First-principles data

Task: estimate the r2SCAN linear response result for Mn₃As₂ (Pmc2₁, orthorhombic) (transition: Néel).
Answer: mean-field T_N from linear-response exchange constants 1175 K, paramagnetic Curie temperature θp from linear-response theory -1718 K, magnon band width W_mag (linear-response method) 198 meV and spin-wave velocity (linear response) 46.5 km/s

Task: estimate the r2SCAN linear response, mean field result for K3Ca2MnBi3 (P4/nmm) (transition: Néel).
Answer: mean-field T_N from linear-response exchange constants 457 K

Task: estimate the r2SCAN linear response, mean field result for RbFeTe₂ (C2/c, monoclinic).
Answer: mean-field T_N from linear-response exchange constants 1481 K

Q: What does r2SCAN linear response, mean field give for Sr₃Fe₂O₄Cl₂ (I4/mmm, tetragonal)?
A: The mean-field T_N from linear-response exchange constants is 691 K.

Task: estimate the r2SCAN linear response, mean field result for KFeO₂ (potassium monoferrite) (P3₂21, trigonal).
Answer: mean-field T_N from linear-response exchange constants 1607 K

Task: estimate the r2SCAN linear response, mean field result for BaCrRuH₆ (Cc, monoclinic) (transition: Néel).
Answer: mean-field T_N from linear-response exchange constants 136 K

Q: What does r2SCAN linear response, mean field give for Ba₃TiTc₂O₉ (Amm2, orthorhombic)?
A: The mean-field T_N from linear-response exchange constants is 1146 K.

Task: estimate the r2SCAN linear response, mean field result for Ba2AgRuO5 (P4/mmm).
Answer: mean-field T_N from linear-response exchange constants 410 K

Q: What does PBE linear response, mean field give for Mn₂Fe₂Ge (I4/mmm, tetragonal) (transition: Néel)?
A: The mean-field T_N from linear-response exchange constants is 1358 K.

Q: What does r2SCAN linear response, mean field give for NaFeO₂ (sodium ferrite) (P3₁21, trigonal) (transition: Néel)?
A: The mean-field T_N from linear-response exchange constants is 1613 K.

Task: estimate the r2SCAN linear response, mean field result for KFeS₂ (potassium iron disulfide) (C2/c, monoclinic).
Answer: mean-field T_N from linear-response exchange constants 1998 K

Task: estimate the r2SCAN linear response, mean field result for Ni2SeS (P-6m2).
Answer: mean-field T_N from linear-response exchange constants 742 K

Task: estimate the r2SCAN linear response, mean field result for BaMnZnP₂ (P4₂/mmc, tetragonal).
Answer: mean-field T_N from linear-response exchange constants 776 K

Q: What does r2SCAN linear response, mean field give for orthorhombic YFO (Pnma, orthorhombic) (transition: Néel)?
A: The mean-field T_N from linear-response exchange constants is 829 K.

Task: estimate the r2SCAN linear response, mean field result for CsTi₂ICl₄ (C2/m, monoclinic) (transition: Néel).
Answer: mean-field T_N from linear-response exchange constants 445 K

Task: estimate the r2SCAN linear response, mean field result for RbKPd₂F₆ (P4/mmm, tetragonal).
Answer: mean-field T_N from linear-response exchange constants 1085 K

Q: What does r2SCAN linear response, mean field give for TlCoBr₃ (R3̄c, rhombohedral) (transition: Néel)?
A: The mean-field T_N from linear-response exchange constants is 396 K.

Task: estimate the r2SCAN linear response, mean field result for CrPS₄ (chromium phosphorus tetrasulfide) (C2/m, monoclinic).
Answer: mean-field T_N from linear-response exchange constants 119 K

Task: estimate the PBE+U linear response, mean field result for Fe₂O₃ (iron sesquioxide) (Pnnm, orthorhombic) (transition: Néel).
Answer: mean-field T_N from linear-response exchange constants 1038 K

Q: What does r2SCAN linear response, mean field give for Cr2CCl2 (P-3m1) (transition: Néel)?
A: The mean-field T_N from linear-response exchange constants is 2324 K.

Task: estimate the r2SCAN linear response, mean field result for NaFeSe₂ (I4̄2d, tetragonal).
Answer: mean-field T_N from linear-response exchange constants 1322 K

Q: What does r2SCAN linear response, mean field give for Ba₂Co₂O₅ (C2/c, monoclinic) (transition: Néel)?
A: The mean-field T_N from linear-response exchange constants is 1027 K.

Task: estimate the r2SCAN linear response, mean field result for CsFeO2 (P212121).
Answer: mean-field T_N from linear-response exchange constants 1652 K

Q: What does r2SCAN linear response, mean field give for SnTc₂O₆ (C2/m, monoclinic)?
A: The mean-field T_N from linear-response exchange constants is 1331 K.

Q: What does r2SCAN linear response give for Li₆Mn₂O₅ (C2, monoclinic) (transition: Néel)?
A: The mean-field T_N from linear-response exchange constants is 902 K, the paramagnetic Curie temperature θp from linear-response theory is -924 K, the magnon band width W_mag (linear-response method) is 98 meV and the spin-wave velocity (linear response) is 31.5 km/s.

Q: What does r2SCAN linear response, mean field give for LaNd₃Fe₄O₁₂ (Pm, monoclinic)?
A: The mean-field T_N from linear-response exchange constants is 877 K.

Task: estimate the PBE linear response, mean field result for Ba₃Re₂O₇ (I4/mmm, tetragonal) (transition: Néel).
Answer: mean-field T_N from linear-response exchange constants 1183 K

Q: What does r2SCAN linear response, mean field give for Sr₃Os₂Tc₂O₁₂ (R32, rhombohedral) (transition: Néel)?
A: The mean-field T_N from linear-response exchange constants is 1143 K.

Task: estimate the r2SCAN linear response, mean field result for Sr₂Co₂O₅ (Pmmm, orthorhombic).
Answer: mean-field T_N from linear-response exchange constants 1178 K

Task: estimate the r2SCAN linear response, mean field result for K₂Ca₂CuO₂(CO₃)₂ (Ccce, orthorhombic).
Answer: mean-field T_N from linear-response exchange constants 429 K

Task: estimate the r2SCAN+U linear response result for Tl₂MnF₆ (F4̄3m, cubic) (transition: Néel).
Answer: mean-field T_N from linear-response exchange constants 67 K and paramagnetic Curie temperature θp from linear-response theory -188 K

Task: estimate the PBE linear response, mean field result for Heusler Fe₂VSi (transition: Néel).
Answer: mean-field T_N from linear-response exchange constants 213 K